First-principles data

compound & space group & system & method & WF [eV] \\
\hline
Tc$_{2}$Al & I4/mmm, #139 & (110) face & r²SCAN & 4.68 \\
Zr$_{2}$TcCo & Fm-3m, #225 & (331) face & r²SCAN & 3.94 \\